First-principles data

crystal, symmetry, system, method, remark, formation energy [eV per atom], measured
titanium silicide (TiSi), #65, -, PBE, doubtful: it includes the strain energy of another functional's geometry, -0.52, TiSi (Pnma): formation enthalpy -164.6 kJ/mol (298 K)
platinum nickel silicide (PtNiSi₂), #99, -, revPBE, doubtful: it includes the strain energy of another functional's geometry, -0.44, -
intermetallic MnFeNi₂, #119, -, PBEsol, doubtful: it includes the strain energy of another functional's geometry, 0.06, -
ordered W₀.₅Mo₀.₅S₂, #51, -, PET-OMAD-S+D3(BJ) (machine-learned potential), -, -1.06, -
hafnium zirconium tungsten oxide (HfZrW₂O₈), #21, -, r2SCAN, doubtful: it includes the strain energy of another functional's geometry, -2.68, -
ordered Sn₀.₅Si₂.₅C, #8, -, r2SCAN+rVV10, doubtful: it includes the strain energy of another functional's geometry, 0.23, -
Co2ZrSi2, I4/mmm, -, PBE, doubtful: it includes the strain energy of another functional's geometry, -0.78, -
beta-Ge3N4, P63/m, -, PET-MAD-S 1.6 (machine-learned potential), -, -0.19, Ge3N4 (phase not stated): formation enthalpy -65.3 kJ/mol (298 K)
Ni₃Pd₃Ge₂Si, #6, -, PET-OMat-S (machine-learned potential), -, -0.45, -
PbZnNP, #156, -, rVV10, doubtful: it includes the strain energy of another functional's geometry, 0.34, -
Co2NiRuSi8, I4/mmm, -, LDA, -, -0.52, -
SnGeSeS₃, #6, -, PET-OMAD-S (machine-learned potential), doubtful: it includes the strain energy of another functional's geometry, -0.31, -
Nb6AsP5, Imm2, -, PBE, doubtful: it includes the strain energy of another functional's geometry, -0.96, -
BiSnSbTe₄, #160, "sheet, 1 ML", LDA, -, -0.16, -
ordered TaGa₀.₅Al₀.₅, #47, -, PBEsol, -, -0.18, -
cesium tin fluoride (Cs₂SnF₆), #164, -, r2SCAN, doubtful: it includes the strain energy of another functional's geometry, -3.01, -
ordered SiSe₀.₅S₁.₅, #8, -, PBE+D3(BJ), -, -0.65, -
cesium silver iodide (CsAg₂I₃), #63, -, PET-OMAD-S (machine-learned potential), -, -0.78, -
YLuZn17, R3m, -, LDA, doubtful: it includes the strain energy of another functional's geometry, -0.23, -
vanadium nickel fluoride (VNiF), #160, -, PBE, -, -0.99, -
vanadium bismuth antimonide (V₆Bi₃Sb), #160, -, PET-MAD-S 1.6 (machine-learned potential), -, 0.05, -
hafnium titanium carbide (HfTiC), #65, -, PBE, -, -0.68, -
Si₂CO₆, #5, -, MACE-MPA-0 (machine-learned potential), -, -2.27, -
B₆N₃AsP₂, #157, -, LDA, -, -0.28, -
Al₂B₃P₅, #8, -, PET-MAD-S 1.6+D3(BJ) (machine-learned potential), -, -0.37, -
molybdenum selenide (Mo₃Se₄), #166, -, PBE+D3(BJ), -, -0.21, -
ZnSiTe₃, #160, -, rev-vdW-DF2, -, -0.02, -
nickel carbide (Ni₃C), #167, -, r2SCAN, doubtful: it includes the strain energy of another functional's geometry, 0.05, "Ni3C (hexagonal, R-3c): formation enthalpy 36 kJ/mol, or 0.0933 eV/atom (298 K)"
lead aluminum gallium oxide (PbAlGaO₄), #9, -, LDA, doubtful: it includes the strain energy of another functional's geometry, -2.27, -
Ge₂Si₂C, #160, -, r2SCAN, doubtful: it includes the strain energy of another functional's geometry, 0.38, -
RuNiGe2, P21/m, -, PET-OMat-S (machine-learned potential), -, -0.25, -
BaH2, Pnma, -, PET-MAD-S 1.6 (machine-learned potential), -, -0.62, formation enthalpy -40.9 kcal/mol (distorted PbCl2 type)